DFT results

unmodified HfO2(-111) in the monoclinic phase, ordered monolayer of the carboxylic acid C3H6O2 (R-COOH → RCOO* + H*, R = ethyl, H* on a surface anion), surface density 2.29 molecules per nm², 1 in each cell | rev-vdW-DF2 | ⟨N_bonds⟩ (molecule–surface) 2 per molecule | average distance from the adsorbate's O to the surface Hf atoms it is bonded to 2.19 Å
unmodified copper (100), ordered monolayer of the phosphonic acid C6H7O3P (R-PO(OH)2 → RPO3* + H2, R = phenyl), surface density 3.94 molecules per nm², 2 in each cell | rev-vdW-DF2 | ⟨N_bonds⟩ (molecule–surface) 4 per molecule | average distance from the adsorbate's O to the surface Cu atoms it is bonded to 1.97 Å
OH-terminated α-Al2O3(0001) with a bridging OH density of 15.3 nm⁻², ordered monolayer of the aminosilane C10H17NSi (O-H* + R-SiMe2(NMe2) → O-SiMe2R* + HNMe2, R = phenyl), surface density 3.41 molecules per nm², 2 in each cell | rev-vdW-DF2 (remark: includes a rearrangement of the surface) | ⟨N_bonds⟩ (molecule–surface) 1 per molecule | average distance from the adsorbate's Si to the surface O atoms it is bonded to 1.69 Å
clean TiN(100), ordered monolayer of the phosphonic acid C6H7O3P (R-PO(OH)2 → RPO3* + H2, R = phenyl), surface density 4.48 molecules per nm², 2 in each cell | rev-vdW-DF2 | ⟨N_bonds⟩ (molecule–surface) 3 per molecule | average distance from the adsorbate's O to the surface Ti atoms it is bonded to 1.98 Å
hydroxylated (0001) surface of α-quartz SiO2 (geminal silanols, 9.7 OH/nm²), ordered monolayer of the silanetriol C2H8O3Si (O-H* + R-Si(OH)3 → O-Si(OH)2R* + H2O, R = ethyl), surface density 4.87 molecules per nm², 1 in each cell | rev-vdW-DF2 (remark: the silanes aren't cross-linked) | ⟨N_bonds⟩ (molecule–surface) 1 per molecule | length of the bond between the molecule's silicon atom and the surface oxygen atom 1.67 Å
clean Cu2O(111), ordered monolayer of the thiol C6H6S (R-SH → RS* + H*, R = phenyl, H* on a surface anion), surface density 4.84 molecules per nm², 3 in each cell | rev-vdW-DF2 (remark: a non-stoichiometric surface may be more stable; the molecules pull a cation off the surface, and may etch it) | ⟨N_bonds⟩ (molecule–surface) 2 per molecule | average distance from the adsorbate's S to the surface Cu atoms it is bonded to 2.17 Å
Si(111), with one H on each top Si atom, ordered monolayer of the alkene C4H8 (Si-H* + R-CH=CH2 → Si-CH2CH2R*, R = ethyl), 3.13 molecules per nm², 2 per cell | rev-vdW-DF2 | ⟨N_bonds⟩ (molecule–surface) 1 per molecule | average distance from the adsorbate's C to the surface Si atoms it is bonded to 1.91 Å